| crystal | case | method | remark | E_seg vs. substitutional solute in bulk Al3Sc (E_seg < 0: segregation favored) [eV] |
|---|---|---|---|---|
| S substituting for Sc at the Σ5 (310)[001] symmetric tilt grain boundary in L12 Al3Sc | substituting for Sc 1.5 Å from the boundary plane, one solute atom per 1.06 nm² | r2SCAN meta-GGA | not checked against measurements; the solute relaxes over 1 Å off that site | -1.68 |